Computed values

Q: What does r2SCAN give for the 108 O atoms in amorphous In-Ga oxide (In:Ga = 3:1) (defect-free, quenched sample 7) (remark: such values missed their lab check; a learned potential made the glass)?
A: The absolute oxygen-17 quadrupolar coupling C_Q averaged over all oxygen atoms is 3.53 MHz, the mean absolute value of C_Q (e²qQ/h) for ¹⁷O at the 46 sites bound to 3 metal centres is 4.74 MHz and the mean absolute value of C_Q (e²qQ/h) for ¹⁷O at the 61 sites bound to 4 metal centres is 2.63 MHz.

Task: estimate the r2SCAN result for the 78 O atoms in amorphous In-Zn-O with In:Zn = 1:5 (pristine structure from quench run 5) (remark: such values missed their lab check; a learned potential made the glass).
Answer: absolute oxygen-17 quadrupolar coupling C_Q averaged over all oxygen atoms 2.36 MHz, mean absolute value of C_Q (e²qQ/h) for ¹⁷O at the 6 sites bound to 3 metal centres 3.50 MHz, mean absolute value of C_Q (e²qQ/h) for ¹⁷O at the 65 sites bound to 4 metal centres 2.34 MHz and mean absolute value of C_Q (e²qQ/h) for ¹⁷O at the 7 sites bound to 5 metal centres 1.62 MHz